Simulation summary

rhombohedral Rh3Ga4 (R-3m) was studied in r2SCAN, where its theoretical bandgap energy equals 0.00 eV.
rhombohedral Ca3Pd7Ag2 (R-3m) was studied in r2SCAN, where its theoretical bandgap energy equals 0.00 eV.
Within HSE06, monoclinic MgTeO4 (P2/c) is found to have a theoretical bandgap energy of 3.62 eV.
Within r2SCAN, RhVO4 (Cmcm) is found to have a theoretical bandgap energy of 0.77 eV.
SrCdTi2O6 (C2/c) was studied in HSE06, where its theoretical bandgap energy equals 4.77 eV.
KBaAsS3 (P21/c) was studied in HSE06, where its theoretical bandgap energy equals 2.99 eV.
hexagonal ordered Mg2PtGe0.5Si0.5 (P-6m2) was studied in HSE06, where its theoretical bandgap energy equals 0.00 eV.
Within r2SCAN, monoclinic Sr2Pb2HoCu3O8 (P2_1/c) (remark: 4f levels left out) is found to have a theoretical bandgap energy of 0.51 eV.
Y2MgIrO6 (R3) was studied in r2SCAN, where its theoretical bandgap energy equals 0.25 eV.
Within HSE06, rhombohedral LiY2TaO6 (R3) is found to have a theoretical bandgap energy of 6.17 eV.
CaAg4Al6 (P-6m2) was studied in r2SCAN, where its theoretical bandgap energy equals 0.00 eV.
VFeNiGa (F-43m) was studied in HSE06, where its theoretical bandgap energy equals 0.00 eV.
LaPt2ZnGa2 (P-3m1) was studied in r2SCAN, where its theoretical bandgap energy equals 0.00 eV.
triclinic C14H14N4O6 (P-1) was studied in HSE06, where its theoretical bandgap energy equals 3.43 eV.
tetragonal ordered Mg0.25Hg0.5Cd0.25S (I-42m) was studied in GW (G₀W₀@r²SCAN), where its theoretical bandgap energy equals 1.93 eV.
Within HSE06, monoclinic La3CSe2 (C2/c) is found to have a theoretical bandgap energy of 0.00 eV.
Within HSE06, orthorhombic K2TcN3 (Cmcm) is found to have a theoretical bandgap energy of 1.21 eV.
Within HSE06, orthorhombic NiZr6N4 (Cmcm) is found to have a theoretical bandgap energy of 0.00 eV.
Within r2SCAN, tetragonal Hf4RhAu (P4/mmm) is found to have a theoretical bandgap energy of 0.00 eV.
triclinic LiMg(SO4)F (P-1) was studied in r2SCAN, where its theoretical bandgap energy equals 7.03 eV.
triclinic C13H17BO3 (P-1) was studied in HSE06, where its theoretical bandgap energy equals 4.21 eV.
monoclinic CsFe2SnCl8 (C2/m) was studied in HSE06, where its theoretical bandgap energy equals 0.56 eV.
Within HSE06, tetragonal YSbTe (I4/mmm) is found to have a theoretical bandgap energy of 0.00 eV.
AgBiMoO5 (C2/c) was studied in HSE06, where its theoretical bandgap energy equals 1.53 eV.
Within HSE06, K2Li2SnTe4 (Fmm2) is found to have a theoretical bandgap energy of 1.71 eV.
Within HSE06, monoclinic NpBr6Cl (C2/m) is found to have a theoretical bandgap energy of 1.66 eV.
monoclinic K3Tm2YSe6 (C2/m) was studied in r²SCAN+rVV10 (remark: 4f levels left out), where its theoretical bandgap energy equals 2.29 eV.
Within HSE06, monoclinic Ta3Te4 (C2/m) is found to have a theoretical bandgap energy of 0.00 eV.
Within HSE06, cubic Ag2HfTeO6 (Fm-3m) is found to have a theoretical bandgap energy of 3.34 eV.
AcUHfO6 (P-31c) was studied in HSE06, where its theoretical bandgap energy equals 3.86 eV.
Within HSE06, monoclinic C18H18O6Zn (C2) is found to have a theoretical bandgap energy of 3.64 eV.
CoPaF6 (R-3) was studied in HSE06, where its theoretical bandgap energy equals 3.11 eV.